Simulation summary

Li₂ZnSi (lithium zinc silicide) (P6₃/mmc) by r2SCAN meta-GGA => mass density 2.80 g/cc, energy relative to the most stable decomposition products 103 meV atom⁻¹, cohesive energy (E_coh) 2.54 eV atom⁻¹, density of states at the Fermi energy 0.11 per eV per atom
UBa₂O₂F₆ (P-1) by r2SCAN meta-GGA => average volume per atom 16.2 Å³/atom